First-principles data

Compound; Theory; Enthalpy of mixing ΔH_mix with respect to pure Fm-3m zirconium and Fm-3m aluminum [meV atom⁻¹]
L12 ZrAl3; PET-MAD-S 1.6 (machine-learned potential); -520.9